DFT results

HSE06-D3(BJ)//r²SCAN+rVV10 with a ωB97M-V cluster correction predicts that the etch step (*Si)3Si(OH) + HBr(g) → (*Si)3SiBr + H2O(g) (HBr replacing OH) on OH-passivated Si(111) with one OH per outermost Si atom (simulation cell of 1.15 nm²) (remark: r2SCAN+rVV10 missed its lab check on barriers; a higher saddle may lie on the way; the saddle covers only a later part of the step) has an activation barrier (from the start of the path) of 0.54 eV and a transition-state energy (relative to the separated reactants) of 0.00 eV. r²SCAN with HSE06 band edges + a polaron self-interaction correction gives Ba on Si's site in beta-Si3N4 [P63/m] (remark: the host's gap may be too narrow) a transition level above valence band (-1/-2) of 2.61 eV and a transition level below conduction band (-1/-2) of 3.16 eV. r²SCAN+rVV10//rev-vdW-DF2 gives HF adsorbed on Co(0001) (remark: the same calculation in rev-vdW-DF2 missed its lab check on binding energies) a harmonic free energy of adsorption at 10 Pa (200 °C) of 0.68 eV, a harmonic free energy of adsorption at 10 Pa (300 °C) of 0.85 eV and a harmonic free energy of adsorption at 10 Pa (400 °C) of 1.03 eV. HISS predicts that an interface-adjacent O vacancy in the Al2O3/4H-SiC(0001) heterostructure (3.1 Å into the amorphous Al2O3 from interface 2, the C face, (000-1), of 4H-SiC against Al2O3, at a site bonded to 3 Al, Fermi level at the VBM of 4H-SiC, against O2 molecules) (remark: one site in one model; not checked against measurements) has a formation energy (charge +1) of 3.98 eV. LAK on r²SCAN geometries gives an O atom (bonded to 2 In, 1 Ga and 1 Zn; 3.36 Å from the defect) at an O vacancy holding one H (charge -1; as H on metal; the missing O was bonded to 3 In and 1 Ga; nearest metals Ga at 2.0 Å, Ga at 2.2 Å, In at 2.3 Å, In at 2.3 Å and In at 2.9 Å) in amorphous InGaZnO4 (remark: such values missed their lab check; a learned potential made the glass; metals trap two of the electrons, and in HSE06 such forms are almost never as stable as charge +1; includes a lasting rearrangement of the glass) a quadrupole coupling C_Q of ¹⁷O of 2.28 MHz. scalar-relativistic r²SCAN predicts that an isolated pair of neutral Sc and Ru atoms (lowest electronic state found, spin-unrestricted) has a net number of unpaired spins (0.25 Å apart) of 1, a net number of unpaired spins (0.3 Å apart) of 1, a net number of unpaired spins (0.35 Å apart) of 3, a net number of unpaired spins (0.4 Å apart) of 3, a net number of unpaired spins (0.45 Å apart) of 1 and a net number of unpaired spins (0.5 Å apart) of 1. PBE0-D3(BJ)/SMD//B3LYP-D4 predicts that wet-chemical oxidation of the Ge–Ge bond in the germanium model GeH(OH)2-GeH3 with aqueous H2O2 as the oxidant (reactants plus 3 explicit H2O, etchant conc. 1 M, multistep oxidative route) (remark: this method missed its lab check; in ωB97M-V/SMD it lies below a neighboring minimum, so is no barrier from that side) has a Gibbs energy of the first transition state relative to the separated reactants (Ge-O forms and 2 H transfers, 25 °C) of 77.7 kJ/mol. rev-vdW-DF2 gives substitutional defect C_S in an unsupported 1T-SnS2 sheet one monolayer thick (remark: not checked against measurements) a formation energy when neutral (from graphite and α-S) of 4.58 eV. hybrid DFT (HSE06) predicts that As at the Ga position in gallium(III) phosphide has a highest stable charge of 2 e. detailed balance with unit sticking on RPBE//rev-vdW-DF2 gives AlCpCl2 adsorbed on Al-terminated γ-TiAl(110) (remark: the same calculation in rev-vdW-DF2 missed its lab check on binding energies) a log10 of the desorption rate constant in s⁻¹ (200 °C) of 9.4, a log10 of the desorption rate constant in s⁻¹ (300 °C) of 10.8 and a log10 of the desorption rate constant in s⁻¹ (400 °C) of 11.7. optB86b-vdW on r²SCAN geometries predicts that Al on Nb's site in NbC [Fm-3m] (rich limits set by the pure elements or spontaneous vacancies, ignoring other compounds) (remark: not checked against measurements) has a solution energy (Nb-rich, Al from bulk Al) of 0.69 eV and a solution energy (C-rich, Al from bulk Al) of 0.56 eV. ωB97M-V//ωB97X-D3(BJ) gives the gas-phase dissociation Co(C2Me2)(CO)(NO)⁻ → Co(C2Me2)(NO)⁻ + CO (C2Me2: 2-butyne) (remark: not checked against measurements; the double hybrid and the other functionals disagree; spin-contaminated) a dissociation energy at 0 K of 0.70 eV.